Computed values

Cs2HfBr3I3 (space group R3m) was studied in WC, where its reciprocal of the direction-averaged inverse hole effective mass equals 0.777 m₀.

Within PBEsol, TiN (space group Fm-3m) (on the lattice of TiC) is found to have a bulk modulus B of 230 GPa. In experiments on unstrained TiN (Fm-3m), the bulk modulus is 292 GPa.

Within PBE, GaAlSb2 (space group P-4m2) is found to have a bulk modulus B of 47 GPa.

Au3In3N2Sb2 (space group P4mm) was studied in r²SCAN, where its calculated band gap equals 0.0 eV.

NaAuO (space group Cmme) (using the InAuO cell parameters) was studied in PBEsol, where its calculated band gap equals 1.6 eV.

SnGeSiN4 (space group Pm) was studied in PBEsol, where its cell volume per atom equals 13 Å^3/atom.

GeSi2C3 (space group P3m1) was studied in HSE06@PBE, where its calculated lowest direct band-gap energy E_dir equals 4.123 eV.

Within PBEsol, Cs2PdI6 (space group Fm-3m) (+1% uniaxial strain along [110]) is found to have a minimum optical phonon frequency ω_min at the Γ point (imaginary modes negative) of 29.12 1/cm.